GW (G0W0@PBEsol) run on rock-salt MgSe [Fm-3m], under uniaxial strain of -1.5% in the [110] direction finished: computed energy band gap = 2.80 eV [experiment: unstrained MgSe (zincblende, F-43m): band gap 4.0 eV]